Calculated properties

[DFT-r2SCAN] ZrSi₃ (Cmcm): volume = 18.0 Å^3/atom
[r2SCAN+rVV10] ScIrSbTe₅ (P2₁/m): volume = 28.4 Å^3/atom